{"formula": "C", "sg": "Fd3̄m, no. 227", "case": "Sn at a substitutional site, defect conc. 1E20/cm³, charge 0", "xc": "r²SCAN + T-matrix and Boltzmann transport", "remark": "this method missed its lab check", "reduction in lattice thermal conductivity at room temperature [%]": 81, "excess thermal resistivity at room temperature [m K/kW]": 1.8}
{"formula": "baddeleyite (O₂Zr)", "case": "F-H pair (Fᵢ–Hᵢ), charge -1, spin 1/2, about C1 symmetry, nucleus: Zr with 7 O at 2.11 to 2.30 Å and 1 H at 2.43 Å, with the most spin", "xc": "DD-PBE0 on HSE06 geometries", "remark": "this charge is never the stable one", "Voronoi atomic spin population ρ [electrons]": 0.382}
{"formula": "aqueous ligand substitution [SiF(OH)₄]⁻ + HF → [SiF₂(OH)₃]⁻ + H₂O", "xc": "LC-ωPBE-D3(BJ)/SMD//B3LYP-D4 with no outer waters", "remark": "not checked against measurements, and ωB97M-V/SMD's mean absolute error on binding constants is 8.1 log units", "log K at 25 °C": 11.4}
{"formula": "gas-phase dissociative electron attachment e⁻ + BCl(OMe) → B(OMe) + Cl⁻", "xc": "B2GP-PLYP-D3(BJ)//ωB97X-D3(BJ)", "remark": "not checked against measurements", "minimum energy thermochemically required for the reaction at 0 K [eV]": -0.35}
{"formula": "interstitial O in a non-crystalline In-Ga-Zn mixed oxide (In:Ga:Zn = 1:4:1 by moles of metal)", "case": "at a site where it rests at charge 0 as a peroxide ion, with O bonded to Ga at 1.91 Å, Zn at 1.94 Å, and O bonded to Ga at 1.86 Å, In at 2.26 Å", "xc": "hybrid DFT (HSE06)", "remark": "a learned potential made the glass; not checked against measurements, and a related check on crystals missed; a single hole may be bound too weakly; one site in one model", "double acceptor level (-1/-2) below E_c [eV]": 1.74, "double acceptor level (-1/-2) above E_v [eV]": 1.25}
{"formula": "periodically repeated stack of (001)-oriented TiO₂ and SiO₂ layers on a common anatase lattice", "case": "3 and 1 cation planes in turn, stress-free, space group C2, the ideal anatase cell's axes a ≤ b", "xc": "r²SCAN+rVV10", "remark": "not checked against measurements", "unit-cell dimension a [Å]": 3.612, "cell length b [Å]": 3.612, "c-axis lattice constant [Å]": 9.678, "V_cell/Z [Å³]": 31.48, "largest departure of a unit-cell angle from 90° [°]": 3.0}
{"formula": "extra La atom in PSG with P:Si = 1:8", "case": "charge state 0, ground-state site in each structural model, averaged over models", "xc": "HSE06 on r²SCAN geometries", "remark": "not checked against measurements; the glass is a bond-switching model", "incorporation energy relative to an isolated La atom [eV]": -5.67}
{"formula": "Si0.5Ge0.5(100)-(2×1), with one H on each dimer atom", "case": "etch step (*Si)2Si(OH)2 + H2O(g) → (*Si)Si(OH)3 + *SiH (H2O breaking the Si-Si back bond; once the site has reacted with 1 H2O), at the Si that starts bonded to O at 1.64, O at 1.65, Si at 2.36 and Si at 2.36 Å, whose 2.36 Å bond breaks, 1.22 nm² cell", "xc": "RPBE//r²SCAN+rVV10", "remark": "r2SCAN+rVV10 missed its lab check on barriers; one random arrangement of the alloy", "activation energy from the adsorbed state [eV]": 1.42, "ΔE‡ measured from the separated reactants [eV]": 1.27, "reverse activation barrier [eV]": 1.64}